When SiGeO4 (P1) is calculated with r2SCAN+D3(BJ)-ATM (remark: doubtful: it includes the strain energy of another functional's geometry), the alloy formation enthalpy from the C2 parent compounds GeO2 and SiO2 is 10.65 meV per atom.